Computed values

formula  symmetry  case  functional  remark  result
ZrBa2S2Te2  No. 139  uniaxial strain ε = +3% along [001]  mBEEF  -  computed lowest direct bandgap 0.511 eV
Pd3Al  Cmmm  -  PBEsol  -  cell volume per atom 14.3 Å³/atom
GaFeTi  No. 107  using the VFeGa cell parameters  HSEsol  -  Debye temperature derived from elastic moduli 521.2 K
MnScCsBr6  No. 149  -  PBEsol  -  ΔE_f -1.57 eV per atom
ordered Ag3Al0.5In1.5  No. 8  -  PET-OMAD-S (machine-learned potential)  -  G_H 14.84 GPa; VRH Young's modulus 42.02 GPa; ν (Hill average) 0.416; v_L (polycrystal) 3.346 km/s; transverse elastic wave velocity in the polycrystal 1.271 km/s; Debye temperature derived from elastic moduli 162.6 K
AgPb2As3  Cc  -  PBEsol  -  cell volume per atom 29.1 Å³/atom
TlAg2RbSe2  No. 164  ordered, space group P-3m1, 25% unlike pairs  r2SCAN  -  cell volume per atom 27.9 Å³/atom
Pd3V  No. 221  ε_biax = +1% in the (001) plane  WC  doubtful  mean carrier speed at the Fermi energy 2.078 10⁵ m/s
In3BN2As2  No. 25  -  PET-MAD-S 1.6 (machine-learned potential)  without LO-TO splitting  highest-frequency Γ mode without LO–TO splitting 662 cm^-1
MoMg3N4  No. 31  -  r2SCAN  doubtful  effective mass of electrons 2.22 m0
ordered Ge0.75Sn0.25Se0.5Te0.5  No. 123  -  r2SCAN  -  cell volume per atom 26.0 Å³/atom
Sn2Os3Nb2  No. 160  uniaxial strain ε = -3% along [0001]  PBEsol  -  reflectivity R(λ = 589 nm) 55.85 %; refractive index n (λ = 589 nm) 5.612; extinction coefficient κ (λ = 589 nm) 2.670; refractive index n (λ = 193 nm) 1.478; extinction coefficient κ (λ = 193 nm) 2.508